Calculated properties

We ran r2SCAN+rVV10 on the reaction O-H* + O-Sn(NMe2)3* → (O)2Sn(NMe2)2* + HNMe2 (later ligand exchange; following O-H* + Sn(NMe2)4 → O-Sn(NMe2)3* + HNMe2; the grafted Sn is bonded to one O of the surface) on Si(100)-2×1 slab with one OH on every dimer atom on one side of the row and one H on every dimer atom on the other (computational cell spanning 1.18 nm^2) and found that its μ_z(TS) − μ_z(initial surface) per cell with z pointing out of the surface is 0.28 e Å, its transition-state Hirshfeld charge of the reacting oxygen atom is -0.39 e, its transition-state Hirshfeld charge of the reacting hydrogen atom is 0.07 e, its transition-state Hirshfeld charge of the reacting tin atom is 0.73 e and its transition-state Hirshfeld charge of the reacting nitrogen atom is -0.08 e.